{"formula": "gas-phase dissociative electron attachment e⁻ + SiCl2(NEt2) → SiCl(NEt2) + Cl⁻", "xc": "CCSD(T)//ωB97X-D3(BJ)", "remark": "not checked against measurements", "thermochemical threshold energy at 0 K [eV]": -0.91}
{"formula": "the gas-phase dissociative electron attachment e⁻ + LaH(iPr)2 → LaH(iPr)⁻ (rearranged) + iPr", "xc": "B2GP-PLYP-D3(BJ)//ωB97X-D3(BJ)", "remark": "not checked against measurements", "thermochemical threshold energy at 0 K [eV]": 1.94}
{"formula": "gas-phase ion-pair formation e⁻ + InCl2(hmds) → InCl(hmds)⁺ + Cl⁻ + e⁻", "case": "hmds: bis(trimethylsilyl)amido", "xc": "ωB97M-V//ωB97X-D3(BJ)", "remark": "not checked against measurements", "thermochemical threshold energy at 0 K [eV]": 6.94}
{"formula": "gas-phase dissociative electron attachment e⁻ + MoO2Cl(NMe2) → MoOCl(NMe2) + O⁻", "xc": "CCSD(T)//ωB97X-D3(BJ)", "remark": "not checked against measurements; some of this molecule's thresholds have a large triples correction; a ground state's spin is unsure", "thermochemical threshold energy at 0 K [eV]": 5.30}
{"formula": "gas-phase dissociative electron attachment e⁻ + Nb(O)HEt2 → NbHEt2 + O⁻", "xc": "r2SCAN-D4//ωB97X-D3(BJ)", "remark": "not checked against measurements", "thermochemical threshold energy at 0 K [eV]": 6.31}
{"formula": "gas-phase dissociative electron attachment e⁻ + ScCp2H → ScCp2⁻ + H", "xc": "ωB97M-V//ωB97X-D3(BJ)", "remark": "not checked against measurements; a ground state's spin is unsure", "thermochemical threshold energy at 0 K [eV]": 3.01}
{"formula": "the gas-phase dissociative electron attachment e⁻ + SbMe2(tBu) → SbMe(tBu)⁻ + CH3", "xc": "PBE0-D3(BJ)//ωB97X-D3(BJ)", "remark": "not checked against measurements", "thermochemical threshold energy at 0 K [eV]": 1.53}
{"formula": "gas-phase dissociative ionization e⁻ + NbF5(NMe3) → NbF4(NMe3) + F⁺ + 2 e⁻", "xc": "ωB97M-V//ωB97X-D3(BJ)", "remark": "not checked against measurements", "thermochemical threshold energy at 0 K [eV]": 22.72}
{"formula": "gas-phase ion-pair formation e⁻ + CoCp(CO)(thf) → CoCp(thf)⁻ (as loosely held pieces) + CO⁺ + e⁻", "case": "thf: tetrahydrofuran", "xc": "r2SCAN-D4//ωB97X-D3(BJ)", "remark": "not checked against measurements; a ground state's spin is unsure", "thermochemical threshold energy at 0 K [eV]": 15.82}
{"formula": "gas-phase dissociative ionization e⁻ + LaEt2(OH) → LaEt2 + OH⁺ + 2 e⁻", "xc": "PBE0-D3(BJ)//ωB97X-D3(BJ)", "remark": "not checked against measurements", "thermochemical threshold energy at 0 K [eV]": 18.14}
{"formula": "reaction CoCl(CO)3(g) + e⁻ → CoCl(CO)2⁺(g) + CO(g) + 2e⁻", "xc": "CCSD(T)//ωB97X-D3(BJ)", "remark": "not checked against measurements; some of this molecule's thresholds have a large triples correction; a ground state's spin is unsure", "thermochemical threshold energy at 0 K [eV]": 9.71}
{"formula": "the gas-phase dissociative ionization e⁻ + RhCl(CO)3 → Rh(CO)3⁺ + Cl + 2 e⁻", "xc": "CCSD(T)//ωB97X-D3(BJ)", "remark": "not checked against measurements", "thermochemical threshold energy at 0 K [eV]": 11.12}
{"formula": "gas-phase dissociative electron attachment e⁻ + CoCp(PMe3) → CoCp⁻ + PMe3", "xc": "r2SCAN-D4//ωB97X-D3(BJ)", "remark": "not checked against measurements; a structure keeps a stray imaginary mode", "thermochemical threshold energy at 0 K [eV]": 1.30}
{"formula": "the gas-phase dissociative ionization e⁻ + Hf(OMe)4(OMe2) → Hf(OMe)4 + Me2O⁺ + 2 e⁻", "xc": "B2GP-PLYP-D3(BJ)//ωB97X-D3(BJ)", "remark": "not checked against measurements", "thermochemical threshold energy at 0 K [eV]": 10.34}
{"formula": "gas-phase ion-pair formation e⁻ + InCl2(hmds) → InCl2⁻ + hmds⁺ (rearranged) + e⁻", "case": "hmds: bis(trimethylsilyl)amido", "xc": "r2SCAN-D4//ωB97X-D3(BJ)", "remark": "not checked against measurements", "thermochemical threshold energy at 0 K [eV]": 5.64}
{"formula": "gas-phase ion-pair formation e⁻ + V(NMe2)2 → V(NMe2)⁻ + NMe2⁺ (rearranged) + e⁻", "xc": "ωB97M-V//ωB97X-D3(BJ)", "remark": "not checked against measurements", "thermochemical threshold energy at 0 K [eV]": 8.26}